DFT results

compound & space group & theory & net moment [μB/atom] \\
\hline
Pb$_4$Pt$_4$K$_3$ & I$\bar{4}$3m & r2SCAN & 0.00 \\
SnHfSc & P6$_3$/mmc & PBEsol & 0.00 \\
Th$_2$N$_2$Te & I4/mmm & r2SCAN & 0.00 \\
La$_5$Se$_4$I & R$\bar{3}$m & r2SCAN & 0.00 \\
Al$_2$GaFe$_5$ & P4/mmm & r2SCAN & 0.88 \\
Nb5Al2C3 & R-3m & r2SCAN+rVV10 & 0.00 \\
PtTl$_2$F$_6$ & P$\bar{3}$m1 & r2SCAN & 0.00 \\
Zr$_2$S & Pnnm & r2SCAN & 0.00 \\
Ni$_9$CuO$_{10}$ & P$\bar{1}$ & r2SCAN+U & 0.05 \\
NiMn$_2$V$_3$P$_6$O$_{24}$ & R3 & r2SCAN+U & 0.08 \\
MnMg$_{14}$CaO$_{16}$ & P4/mmm & r2SCAN+U & 0.00 \\
Zn$_3$Pt$_4$Hf & Pmma & r2SCAN & 0.00 \\